B2 AuLu (space group Pm-3m), (001)-plane biaxial strain: +3% | r²SCAN | mean magnitude of the group velocity on the Fermi surface: 7.558 10⁵ m/s | ⟨σ∥⟩ (tension positive): 4.058 GPa